Calculated properties

* CaLaGe2 (space group Amm2): DFT (r2SCAN) K_0 60 GPa
* C5H8O5 (space group C2, #5): r2SCAN + SOC r2SCAN+SOC band gap 5.01 eV
* C6H8AuN3 (space group C2/m, #12): r2SCAN+rVV10 pressure derivative of the band gap -341 meV/GPa, calculated band gap volume deformation potential 4.77 eV, calculated change in the smallest direct energy gap per unit volumetric strain 4.77 eV, B 14.0 GPa
* CePuAl4 (space group F-43m): DFT (r2SCAN) Al-site V_zz 1.27 ×10²¹ V/m², asymmetry parameter η of the Al EFG tensor 0.09, size of the Al NMR quadrupolar coupling C_Q 4.49 MHz, max. NQR freq. (Al) 1.34 MHz
* C11H11ClN2Sn (space group P-1, #2): r2SCAN+rVV10 mean Bader effective charge Q_B of N -1.38 e, mean Bader effective charge Q_B of H 0.05 e, mean Bader effective charge Q_B of Sn 1.26 e, mean Bader effective charge Q_B of C 0.15 e, mean Bader effective charge Q_B of Cl -0.69 e
* La5Mg2Mn3O15 (space group P-1): r2SCAN+U distance to the convex hull 1 meV atom⁻¹, D_calc 6.49 g/cm3
* YMg2Cu2 (space group I4/mmm): DFT (r2SCAN) Im ε_inter at ħω = 0.5 eV 67, Im ε_inter at ħω = 0.75 eV 23, Im ε_inter at ħω = 1 eV 18, Im ε_inter at ħω = 1.25 eV 17, Im ε_inter at ħω = 1.5 eV 9.2, Im ε_inter at ħω = 2 eV 11
* MgAl2Ge2 (space group P-3m1): hybrid DFT (HSE06) calculated E_g 0.00 eV
* Tl2NiPu3O12 (space group P-1, #2): r2SCAN+U Tl-site V_zz -8.72 ×10²¹ V/m², asymmetry parameter η of the Tl EFG tensor 0.46, Ni-site V_zz -1.49 ×10²¹ V/m², asymmetry parameter η of the Ni EFG tensor 0.13, size of the Ni NMR quadrupolar coupling C_Q 5.86 MHz, max. NQR freq. (Ni) 2.94 MHz
* UV3O10 (space group P-1, #2): hybrid DFT (HSE06) calculated direct band gap 2.29 eV, calculated band gap with SOC 2.29 eV
* Cs3TaCl7 (space group P4/mbm): r2SCAN+rVV10 opposite-spin valence band edge below the VBM 2.42 eV, opposite-spin CBM relative to the overall CBM 0.40 eV
* H3BO3 (space group P32, #145): r2SCAN+rVV10 m*_DOS (electrons) 0.57 m0, CB effective density of states at 300 K 1.1e+19 cm⁻³, spacing of the two lowest CBs 1.68 eV, valence-band hole effective mass 12 m0, hole DOS effective mass 20 m0, hole effective density of states (Nv) at 300 K 2.2e+21 cm⁻³